1. ordered Al1.5Ga0.5SbBi in Fmm2, -2% uniaxial strain along [010]: HSE (remark: without LO-TO splitting) maximum zone-center phonon frequency (no LO-TO splitting) 328 cm⁻¹